[r2SCAN] copper silver sulfide (CuAgS3) [C2, No. 5]: volume = 19 Å³ per atom
[HSE06] tantalum niobium vanadium oxide (TaNbVO6) [Cm, No. 8], uud state: net magnetic moment = 0.1 μB per atom
[HSE06] Be2SnGePAs3 [P1, No. 1], P = 0.5 GPa: longest distance from Ge to its first shell of neighbours = 2.446 Å, change in volume = -0.643 %
[PET-OMat-S (machine-learned potential)] Li2MnGeSe4 [I-42m, No. 121]: lowest optical phonon at the zone centre (negative if imaginary) = 68.66 cm⁻¹
[HSE06+D3] ruthenium(VIII) oxide [C2/c, No. 15], P = 1.5 GPa: lattice constant a = 9.103 Å, lattice constant b = 4.343 Å, lattice constant c = 8.327 Å, density = 3.729 g/cm³, mean distance to the nearest neighbour = 1.669 Å [expt.: RuO4 (monoclinic, C2/c) at ambient pressure: density 3.29 g/cm³ (relative density)]
[PBEsol] intermetallic Mn5Al3 [I4/mcm, No. 140]: lowest optical phonon at the zone centre (negative if imaginary) = -84.81 cm⁻¹
[r2SCAN] barium cadmium nitride (Ba2CdN2) [I4/mmm, No. 139], lattice parameters set to Ba2ZnN2 values: calculated smallest direct gap = 0.338 eV
[HSE06] WO3 [P-421m], +0.5% biaxial strain in the (110) plane: calculated band gap = 2.4 eV [expt.: unstrained WO3 (phase not stated): band gap 2.8 eV (orthorhombic)]
[optB86b-vdW] intermetallic Ti5Fe4Au [P4/mmm, No. 123]: density of states within about 0.2 eV of the Fermi level = 0.515 states/eV per atom
[TM] zirconium germanate [I41/a, No. 88], under biaxial strain of -1% in the (001) plane (remark: doubtful): hole mass (harmonic mean over directions) = 1.473 m_e
[r2SCAN+rVV10] vanadium ditelluride [P63mc, No. 186], under biaxial strain of +0.75% in the (0001) plane (remark: doubtful): net magnetic moment = 0.4 μB per atom
[SCAN] ScAl3B2N6 [P3m1, No. 156], P = 10 GPa: calculated band gap = 2.5 eV